Computed values

infinite-layer SrCuO2, +1.5% uniaxial strain parallel to [001] / PBEsol+DMFT / computed E_gap 0.00 eV; vs observed: unstrained SrCuO2 (phase not stated): optical gap = 1.8 eV
Mn3Pt7 (C2/m), non-spin-polarized / DFT-r2SCAN / V/N 14.0 Å^3/atom
Cu2InAlO4 (P2/m), at 1.5 GPa / DFT-PBEsol (remark: doubtful) / average high-frequency dielectric constant 5.508 / direction-averaged n(0) 2.347
In2Sn (Fm-3m) / vdW-DF-cx (remark: doubtful: differences from other cells or methods may come from unequal k-meshes, smearings or other settings) / lowest q = 0 optical phonon frequency ν_opt (minus sign if imaginary) 93.47 cm⁻¹